{"compound": "zinc-blende InP", "space_group": "F-43m", "system": "Fe on In's site, charge -1, spin 2, about D2d symmetry, nucleus: In with 4 P at 2.56 Å, 8.34 Å from the atom with the most spin, mean of 4 alike", "method": "DFT-HSE06", "remark": "the isotropic part lacks core polarization", "smallest-magnitude principal component of the indium-115 hyperfine interaction [MHz]": 2.12, "intermediate-magnitude principal value of the ¹¹⁵In hyperfine tensor [MHz]": 2.14, "largest-magnitude principal value of the ¹¹⁵In hyperfine tensor [MHz]": 2.54}
{"compound": "cubic In₂O₃", "system": "N on the O site, charge +2, spin 1/2, about C1 symmetry, nucleus: In with 5 O at 2.11 to 2.23 Å and 1 N at 2.32 Å, 2.32 Å from the atom with the most spin", "method": "DFT-HSE06", "remark": "the isotropic part lacks core polarization", "smallest-magnitude principal component of the indium-115 hyperfine interaction [MHz]": -94.5, "intermediate-magnitude principal value of the ¹¹⁵In hyperfine tensor [MHz]": -101, "largest-magnitude principal value of the ¹¹⁵In hyperfine tensor [MHz]": -103}